Calculations on BaSr<sub>2</sub>Ti<sub>3</sub>O<sub>9</sub> (P-3m1) with LAK (remark: doubtful: it includes the strain energy of another functional's geometry) yield an enthalpy of mixing ΔH<sub>mix</sub> from the Pm-3m end members BaTiO<sub>3</sub> and SrTiO<sub>3</sub> of 5.288 meV per atom.